[Zn(C3H5O3)(H2O)5]+ in aqueous media, octahedral, singlet, ligand bound by 1 carboxyl O, protonated at alcohol O; ligand, in any protonation state: L-lactate by ωB97M-V/SMD//B3LYP-D4 with no outer waters → intrinsic atomic orbital charge on Zn 1.57 e, intrinsic atomic orbital charge on the L-lactate ligand -0.8 e, mean intrinsic atomic orbital charge per water ligand 0.05 e, intrinsic atomic orbital charge on the most positive H 0.434 e